First-principles data

According to ωB97M-V/SMD//B3LYP-D4, the second intermediate in the aqueous cleavage of the Si-Si bond of SiF3-Si(SiH3)3 (a cluster model of silicon) by OH⁻ (3 further explicit waters, etchant at 1 mol/L, associative path; at this point: with the bond broken and a new group on the center) has a charge of the central Si in Knizia's intrinsic atomic orbital scheme of 2.12 e, an IAO charge on the leaving Si of -0.53 e and a Wiberg bond index (WBI) for the new Si-O bond of 0.88.